First-principles data

Q: What does HSE03 give for a neutral vacant aluminum site (Va_Al) in a sheet of AlN (32-atom simulation cell)?
A: The valence band maximum below the vacuum level is 5.89 eV.

Q: What does SCAN give for a (0001)-oriented surface of hexagonal diamond Si (H-terminated 15.9 Å slab)?
A: The valence band maximum below the vacuum level is 4.74 eV.

Q: What does PBEsol give for a (101̄0)-oriented surface of MgCdZnTe₃ (P6₃mc) (7.7-Å-thick slab)?
A: The valence band maximum below the vacuum level is 5.35 eV.

Task: estimate the PBE result for a sheet of WMo3S8 (Cm) (1 layer).
Answer: valence band maximum below the vacuum level 5.90 eV

Task: estimate the LDA result for a (100)-oriented surface of ordered YSc₀.₅In₀.₅N₂ (I4̄m2) (9.6-Å-thick slab).
Answer: valence band maximum below the vacuum level 3.98 eV

Task: estimate the LDA result for a (112̄0)-oriented surface of YAgSe₂ (P3m1) (6.2-Å-thick slab).
Answer: valence band maximum below the vacuum level 5.18 eV

Q: What does PBEsol give for the (10-10) surface of CuH (P63mc) (7.3 Å film)?
A: The valence band maximum below the vacuum level is 4.42 eV.

Q: What does PBE+D3(BJ) give for a (010)-oriented surface of Sn₃GeSi₂ (Imm2) (H-terminated 8.6 Å slab)?
A: The valence band maximum below the vacuum level is 4.25 eV.